Calculated properties

formula  case  method  remark  result
bare NiSi(010), in the setting Pnma, whose b is the shortest axis  surface Ni atom (bonded to 4 Si, and to Cl of the adsorbate; 0.2 Å above the adsorbate-free surface's top heavy atom) beside intact adsorbed TiCl4, coverage 0.89 per nm²  RPBE ΔSCF on r²SCAN+rVV10 geometries  its lab check passed, but had no case like this; the thin slab distorts; the surface is metastable, as it has a lower form; may be in another magnetic state; at best metastable, as a reacted form is lower  core-level Ni 2p3/2 binding-energy shift (relative to the substrate's own line) -0.73 eV
gaseous bis(1-dimethylamino-2-propoxo)nickel (Ni(dmap)2)  Ni atom (bonded to 2 O and 2 N), isolated molecule  RPBE ΔSCF on r²SCAN+rVV10 geometries  its lab check passed, but lacked some of these elements; functionals disagree widely; less sure for a transition metal in a compound  core-level Ni 2p3/2 binding-energy shift (relative to Ni bonded to 4 C in gaseous Ni(CO)4) -3.02 eV